According to r2SCAN, tetragonal Y2Ir4AlSi3 (space group P-4m2, #115) has an unscreened free-electron (Drude) plasma energy of 4.03 eV, a minimum Drude plasma frequency over polarization directions of 3.06 eV, a lowest plasmon frequency of 19.42 eV, a plasmonic figure of merit −ε′/ε″ at 633 nm of 0.01, a solar absorptance of an opaque sample of 45 % and a VLT (10 nm film) of 30 %.
According to r2SCAN, Chevrel-phase DyMo6Se8 has an imaginary part of the interband dielectric function at 3 eV of 13 and an imaginary part of the interband dielectric function at 5 eV of 13.